Computed values

formula, system, theory, remark, result
normal In-O bond near the interface of a-Al2O3 on a-In3GaZn2O8, "3.3 Å into the amorphous In3GaZn2O8 from interface 2, total charge 0, reaction: In-O + H2O → In-OH + H-O", HISS, one path at one site in one model; an end point may not be fully relaxed; not checked against measurements, "initial-state energy, E_IS, with the lone neutral site and H2O in the gas phase as the energy zero 0.57 eV; E_TS − E(site⁰) − E(H2O, gas) 1.01 eV; FS energy referenced to the separated reactants, neutral site and gas-phase H2O 0.09 eV"
regular Si-O bond near the interface of HfO2/SiO2 on Si0.75Ge0.25(001) strained to Si, "0.5 Å into the amorphous SiO2 from interface 1, the upper (001) face of Si0.75Ge0.25 against SiO2, total charge 0, reaction: Si-O + H2O → Si-OH + H-O", RPBE, one path at one site in one model; not checked against measurements, "initial-state energy, E_IS, with the lone neutral site and H2O in the gas phase as the energy zero -0.98 eV; E_TS − E(site⁰) − E(H2O, gas) 1.73 eV"
O vacancy near the interface of SiO2 on relaxed Si0.25Ge0.75(001), "0.1 Å into the Si0.25Ge0.75 from interface 1, total charge 0, reaction: Si-Si + H2O → Si-OH + H-Si", HISS, one path at one site in one model; not checked against measurements, "initial-state energy, E_IS, with the lone neutral site and H2O in the gas phase as the energy zero 0.06 eV; E_TS − E(site⁰) − E(H2O, gas) 2.48 eV; FS energy referenced to the separated reactants, neutral site and gas-phase H2O 0.27 eV"
normal Zn-O bond near the interface of a-HfO2 on a-InGaZn4O7, "1.9 Å into the amorphous InGaZn4O7 from interface 2, total charge 0, reaction: Zn-O + H2O → Zn-OH + H-O", DFT-r2SCAN, one path at one site in one model; not checked against measurements, "initial-state energy, E_IS, with the lone neutral site and H2O in the gas phase as the energy zero -0.56 eV; E_TS − E(site⁰) − E(H2O, gas) 0.27 eV; FS energy referenced to the separated reactants, neutral site and gas-phase H2O -0.10 eV"
a regular Si-O bond near the interface of amorphous SiO2 on amorphous InGaZnO4, "0.1 Å into the amorphous InGaZnO4 from interface 2, total charge 0, reaction: Si-O + H2O → Si-OH + H-O", RPBE, one path at one site in one model; not checked against measurements, "initial-state energy, E_IS, with the lone neutral site and H2O in the gas phase as the energy zero 1.23 eV; E_TS − E(site⁰) − E(H2O, gas) 2.53 eV"
normal Zn-O bond near the interface of a-Al2O3 on a-InGa3Zn2O8, "0.5 Å into the amorphous InGa3Zn2O8 from interface 2, total charge 0, reaction: among the atoms of Zn-O + H2O, a step that breaks O-Al, Al-O and O-H and forms In-O, O-Al and O-H", HISS, one path at one site in one model; not checked against measurements, "initial-state energy, E_IS, with the lone neutral site and H2O in the gas phase as the energy zero 0.22 eV; FS energy referenced to the separated reactants, neutral site and gas-phase H2O 0.51 eV"
an O vacancy near the interface of SiO2 on the polar faces of 4H-SiC, "5.2 Å into the amorphous SiO2 from interface 1, the Si face, (0001), of 4H-SiC against SiO2, total charge 0, reaction: Si-Si + H2O → Si-OH + H-Si", DFT-r2SCAN, one path at one site in one model; not checked against measurements, "initial-state energy, E_IS, with the lone neutral site and H2O in the gas phase as the energy zero -0.13 eV; E_TS − E(site⁰) − E(H2O, gas) 1.12 eV; FS energy referenced to the separated reactants, neutral site and gas-phase H2O -2.10 eV"
normal Zn-O bond near the interface of a-HfO2 on a-InGaZnO4, "0.4 Å into the amorphous HfO2 from interface 1, total charge 0, reaction: Zn-O + H2O → Zn-OH + H-O", DFT-HSE06, one path at one site in one model; not checked against measurements, "initial-state energy, E_IS, with the lone neutral site and H2O in the gas phase as the energy zero -0.39 eV; E_TS − E(site⁰) − E(H2O, gas) 1.03 eV; FS energy referenced to the separated reactants, neutral site and gas-phase H2O -0.62 eV"
"near-interface V_O, SiO2 on Si-strained Si0.75Ge0.25(001)", "0.1 Å into the amorphous SiO2 from interface 1, total charge 0, reaction: Si-Si + H2O → Si-OH + H-Si", r²SCAN+rVV10, one path at one site in one model; not checked against measurements, "initial-state energy, E_IS, with the lone neutral site and H2O in the gas phase as the energy zero -0.10 eV; E_TS − E(site⁰) − E(H2O, gas) 1.45 eV; FS energy referenced to the separated reactants, neutral site and gas-phase H2O -1.20 eV"
regular Hf-O bond near the interface of amorphous HfO2 on monolayer WSe2, "2.4 Å into the amorphous HfO2 from interface 1, total charge 0, reaction: Hf-O + H2O → Hf-OH + H-O", HSE06+D3(BJ), one path at one site in one model; not checked against measurements, "initial-state energy, E_IS, with the lone neutral site and H2O in the gas phase as the energy zero -0.81 eV; E_TS − E(site⁰) − E(H2O, gas) 0.23 eV"
normal Hf-O bond near the interface of a-HfO2 on a-SiO2, "2.1 Å into the amorphous HfO2 from interface 1, total charge 0, reaction: among the atoms of Hf-O + H2O, a step that breaks Hf-O, Hf-O, Hf-O and O-H and forms Hf-O, Hf-O, Hf-O, Hf-O, Hf-O and O-H", r²SCAN+rVV10, one path at one site in one model; not checked against measurements, "initial-state energy, E_IS, with the lone neutral site and H2O in the gas phase as the energy zero -0.73 eV; FS energy referenced to the separated reactants, neutral site and gas-phase H2O 0.70 eV"
normal Zn-O bond near the interface of a-Al2O3 on a-InGaZn4O7, "0.2 Å into the amorphous Al2O3 from interface 1, total charge 0, reaction: Zn-O + H2O → Zn-OH + H-O", RPBE, one path at one site in one model; not checked against measurements, "initial-state energy, E_IS, with the lone neutral site and H2O in the gas phase as the energy zero 1.34 eV; E_TS − E(site⁰) − E(H2O, gas) 2.85 eV; FS energy referenced to the separated reactants, neutral site and gas-phase H2O 1.48 eV"